First-principles data

Q: What does HSE03 give for NbNiGe (space group Pnma, no. 62)?
A: The calculated band gap is 0.00 eV.